First-principles data

HI(ads) → H(ads) + I(ads) on Rh(111) at 11.9 nm⁻² F precoverage, lateral cell area: 1.01 nm² by RPBE//rev-vdW-DF2 (remark: no saddle, as the path falls straight to the products) → energy of the proposed path's top above the separately adsorbed products 0.57 eV
In vacancy near the interface of Al2O3 on In-terminated InP(001), 9.4 Å into the InP from interface 2, the lower cation-terminated (001) face of InP against Al2O3, at a site bonded to 4 P, Fermi level at the VBM of InP, against tetragonal In by r²SCAN (remark: one site in one model; not checked against measurements) → formation energy (charge -2) 5.32 eV, formation energy (charge -3) 6.09 eV